DFT-r2SCAN predicts that MoVC (space group I-42d) (lattice fixed to that of TiVC) has a density of states within about 0.4 eV of the Fermi level of 0.711 states/eV per atom.
DFT-r2SCAN gives Al2NP (space group P3m1) (biaxial ε_∥ = -0.5%, (0001) plane) (remark: without LO-TO splitting) a highest zone-center phonon of 753 cm⁻¹.